Calculated properties

According to PBEsol on HSE06 geometries, the Mg–Si complex (Mg_Hf–Si_Hf) in monoclinic hafnium(IV) oxide (charge -1, spin 1/2, about C1 symmetry, nucleus: Hf with 7 O at 2.06 to 2.24 Å, 3.06 Å from the atom with the most spin) (remark: this charge is never the stable one) has a spin density integrated over the atom's Voronoi cell of -0.003 electrons.

At the r²SCAN+rVV10 level, tetragonal (P42/nmc) Hf0.5Zr0.5O2 with Al on 6.25% of the cation sites, Ti on 3.12% of the cation sites and compensating vacancies on 1.56% of the O sites (stress-free, one quasi-random Zr15Hf14Al2TiO63 cell) (remark: the tetragonal cell is distorted, and is tetragonal only on average) shows an effective coordination number of Al of 4.0, an average bond distance of Al to its bonded neighbors of 1.791 Å, an effective coordination number of Hf of 6.5, an average bond distance of Hf to its bonded neighbors of 2.129 Å, an effective coordination number of Zr of 6.6 and an average bond distance of Zr to its bonded neighbors of 2.143 Å.

At the rev-vdW-DF2 level, the reaction Al(CH3CH(CH2)CH3)2Cl* → Al(CH3CH(CH2)CH3)2* + Cl* on Al-terminated D023-ZrAl3(110) shows a TS Al···Cl distance (bond cleavage) of 3.19 Å, an absolute value of the transition-state imaginary frequency, frozen slab of 52 cm^-1, a net atomic Bader charges summed over the adsorbate in the transition state of -1.28 e and a ZPVE correction to the forward barrier height of -0.01 eV.

At the DFT-r2SCAN level, the rearranged defect that replaces one Au with N in AlAu [P2_1/m] (β = 92°) shows a point-defect relaxation volume from a 240-site supercell calculation of -3.8 Å3, a distance from the point-defect atom to the closest aluminum atom of 1.86 Å and a Bader charge on the N point-defect atom of -2.54 e.

At the r²SCAN+rVV10 level, the 180° wall between polar domains on the (11-20) plane of wurtzite Zn0.833Be0.167O (armchair 180° wall, one random site decoration, 240 sites) shows an a-axis length of the single-domain crystal of 3.132 Å and a single-domain lattice constant c of 5.058 Å.

According to DFT-r2SCAN, an O atom (bonded to 4 Zn; 3.53 Å from the defect) at interstitial H (charge -1; as H on metal; nearest metals Zn at 1.7 Å, Zn at 1.8 Å, Zn at 1.9 Å, Zn at 2.6 Å and Zn at 3.3 Å) in amorphous GaZnO_x (Ga/Zn = 1/2) (remark: such values missed their lab check; a learned potential made the glass; usually not the lowest form at this charge) has a ¹⁷O quadrupole coupling constant (C_Q) of -2.70 MHz and a η_Q of 0.64.

At the r²SCAN + T-matrix and Boltzmann transport level, a substitutional Cd impurity at the Ga site (Cd_Ga) in beta-gallium sesquioxide [C2/m] (octahedrally coordinated Ga site, q = -1, defect density 1e20 cm⁻³, without phonon-carrier scattering) (remark: this method missed its lab check on dopants that give free carriers; the defect's scattering is probably a little low; the longest shear waves are probably too slow) shows an average phonon-defect scattering rate at 1 THz due to force-constant changes only of 0.19 ns⁻¹.

At the level of a mean-field microkinetic model on RPBE//rev-vdW-DF2 (worse than guessing on published processes), the Ru(chd)(CO)3/N2H4 thermal ALD process for Ru on Ru(10-15) (doses: 10 Pa for 2 s then 100 Pa for 10 s, with 5 s purges, chd: 1,3-cyclohexadiene) (remark: this model missed its lab check; every site acts as a step edge in the model; the precursor already loosens a ligand as it lands; the model has no sink for the precursor's carbon, so any that stays limits growth; unlimited, CVD-like growth from an endless supply of gas) shows a net number of Ru atoms deposited per unit area per cycle at 400 °C of 1600 atoms/nm².